DFT results

With PET-OMat-S+D3(BJ) (machine-learned potential), we obtain for a two-dimensional (2D) nanosheet of silver indium chloride AgInCl4 (space group C2/m) (2L) an energy of cleavage of 0.21 J/m2.
Calculations on a two-dimensional (2D) nanosheet of ordered W0.5Mo0.5SSe (space group Cm) (2L) with r2SCAN+D3(BJ) yield an energy of cleavage of 0.45 J/m2.
Calculations on a two-dimensional (2D) nanosheet of alpha-HfNBr (3L) with r2SCAN+rVV10 yield an energy of cleavage of 0.24 J/m2.
With PBE+D3(BJ), we obtain for a two-dimensional (2D) nanosheet of WCu2S2Se2 (space group P2) (1-layer) an energy of cleavage of 0.38 J/m2.
With rVV10, we obtain for a two-dimensional (2D) nanosheet of B2CTe (space group R3m) (1-layer) an energy of cleavage of 0.63 J/m2.
Calculations on a two-dimensional (2D) nanosheet of SnSSe (space group C2/m) (2L) with DFT-LDA yield an energy of cleavage of 0.20 J/m2.
Calculations on a sheet of O3I (space group P-1) (1 layer) with PBE+D3(BJ) yield an energy of cleavage of 0.30 J/m2.
With PBE+D3(BJ), we obtain for a two-dimensional (2D) nanosheet of HfSbCl (space group P3m1) (2L) an energy of cleavage of 0.43 J/m2.
With DFT-LDA, we obtain for a two-dimensional (2D) nanosheet of 2H-SnS2 (space group P-3m1) (2L) an energy of cleavage of 0.17 J/m2.
With DFT-LDA, we obtain for a two-dimensional (2D) nanosheet of 3R-MoS2 (3L) an energy of cleavage of 0.33 J/m2.
Calculations on a two-dimensional (2D) nanosheet of CdI2-type PtSe2 (3L) with PBE+D3(BJ) yield an energy of cleavage of 0.74 J/m2.
Calculations on a two-dimensional (2D) nanosheet of gallium sulfide GaS (space group P-6m2) (3L) with PBE+D3(BJ) yield an energy of cleavage of 0.29 J/m2.
With optB88-vdW, we obtain for a two-dimensional (2D) nanosheet of ScCuAsCl (space group R3m) (3L) an energy of cleavage of 0.40 J/m2.
With PET-OMat-S+D3(BJ) (machine-learned potential), we obtain for a two-dimensional (2D) nanosheet of lead fluoride PbF4 (space group I4/mmm) (2L) an energy of cleavage of 0.36 J/m2.
Calculations on a two-dimensional (2D) nanosheet of ordered InSe0.5S0.5 (space group Cm) (3L) with r2SCAN+D3(BJ) yield an energy of cleavage of 0.44 J/m2.
With r2SCAN+D3(BJ), we obtain for a two-dimensional (2D) nanosheet of ordered SnS1.5Se0.5 (space group C2/m) (1-layer) an energy of cleavage of 0.28 J/m2.